Simulation summary

With LDA, we obtain for Zn3Mn [P4/mmm, No. 123] a magnetization M of 0.0 Bohr magnetons per atom.
With PBE, we obtain for A-type gadolinium oxide (+2.4% uniaxial strain along [0001]) a magnetization M of 2.8 Bohr magnetons per atom.
Calculations on CrAgCs2Cl6 [P-3m1, No. 164] (+1% uniaxial strain along [11-20]) with PBE yield a magnetization M of 0.3 Bohr magnetons per atom.
With SCAN, we obtain for Co2RuIr [P4/mmm, No. 123] a magnetization M of 0.9 Bohr magnetons per atom.
With PBEsol, we obtain for SnV2PbO6 [Fm-3m, No. 225] a magnetization M of 0.1 Bohr magnetons per atom.
Calculations on IrMo3O8 [R-3, No. 148] with r2SCAN yield a magnetization M of 0.4 Bohr magnetons per atom.
With PBE, we obtain for SnRuSr2O6 [P4/mcc, No. 124] a magnetization M of 0.2 Bohr magnetons per atom.
Calculations on BiMn2InO6 [R3] with r2SCAN yield a magnetization M of 0.8 Bohr magnetons per atom.
Calculations on PdFe3 [R-3m] with PW91 yield a magnetization M of 2.1 Bohr magnetons per atom.
Calculations on ReTiSe4 [P-6m2, No. 187] (at 1.5 GPa) with PBE+D3(BJ) yield a magnetization M of 0.1 Bohr magnetons per atom.
Calculations on NbReS4 [P-6m2] with LDA (VWN) yield a magnetization M of 0.0 Bohr magnetons per atom.
With LDA, we obtain for CoNb [Pm-3m, No. 221] (+1% uniaxial strain along [111]) a magnetization M of 0.0 Bohr magnetons per atom.
Calculations on PdCoNi [I4mm] with PBEsol yield a magnetization M of 0.9 Bohr magnetons per atom.
With LDA, we obtain for MnPd3 [Pm-3m, No. 221] (on the lattice of Ni3Mn) a magnetization M of 0.9 Bohr magnetons per atom.
Calculations on NbMnC2 [Amm2, No. 38] with r2SCAN yield a magnetization M of 0.6 Bohr magnetons per atom.
Calculations on Tl2Co3CrSe4 [P-4m2, No. 115] with LDA (remark: doubtful) yield a magnetization M of 0.4 Bohr magnetons per atom.
Calculations on PtCo2Fe [Pmmm, No. 47] with PBE yield a magnetization M of 1.6 Bohr magnetons per atom.
With r2SCAN, we obtain for SnCoNa2O4 [C2/m, No. 12] (-1% biaxial strain in the (001) plane) a magnetization M of 0.4 Bohr magnetons per atom.
With LDA, we obtain for Cr2O3 [R-3c] a magnetization M of 0.0 Bohr magnetons per atom.
With PBE, we obtain for NiPtFeMn [Pmmm, No. 47] (+2% biaxial strain in the (100) plane) (remark: not the ground state) a magnetization M of 1.4 Bohr magnetons per atom.
Calculations on Co3Mo [Pm-3m, No. 221] (on the lattice of NbCo3) with LDA yield a magnetization M of 0.0 Bohr magnetons per atom.
With rVV10, we obtain for Sn2NiCo [Pmm2, No. 25] (+1.2% uniaxial strain along [100]) a magnetization M of 0.1 Bohr magnetons per atom.
With PBE, we obtain for Co2MoGe [Fm-3m, No. 225] a magnetization M of 0.8 Bohr magnetons per atom.
Calculations on a sheet of Bi2MnTe4 (+0.8% biaxial strain in its plane) with PBE+U yield a magnetization M of 0.7 Bohr magnetons per atom.